Computed values

Calculations on sphalerite-type Al0.67Sc0.33N with 8.33% Zn occupancy of the cation sites and 8.33% O occupancy of the anion sites (zero pressure, one Al28Sc16Zn4N44O4 SQS) with r²SCAN (remark: not checked against measurements) yield an energy difference from the wurtzite phase, E − E_wurtzite of 103.6 meV per formula unit.